crystal	case	theory	remark	core-electron binding energy shift ΔCEBE of In 3d from the In mean in the defect-free film [eV]
melt-quenched amorphous InGaZnO4 (quench rate 270 K/ps)	In atom (with a share of the trapped electrons; neighbours O at 2.12, 2.23, 2.38 and 2.51 Å; nearest metal Zn at 2.80 Å; 2.46 Å from the defect) at interstitial H (charge -1; as a hydroxyl; nearest metals Ga at 2.4 Å, In at 2.5 Å, Zn at 2.6 Å, In at 2.7 Å and Zn at 2.7 Å)	r²SCAN ΔSCF	not checked against measurements; a learned potential made the glass; it may ionize in a larger cell; metals trap two of the electrons, and in HSE06 such forms are almost never as stable as charge +1; includes a lasting rearrangement of the glass; without the cell's charged background, about 0.2 eV higher per unit of positive charge	-0.63